Computed values

- Ag2ZnBr4 [Fd-3m]: r2SCAN+rVV10, Reuss's bound at 300 K Reuss bulk modulus at 300 K by r2SCAN 42 GPa
- triclinic Na7AuSc6O14 [P-1, #2]: r2SCAN, Reuss's bound at 300 K Reuss bulk modulus at 300 K by r2SCAN 94.7 GPa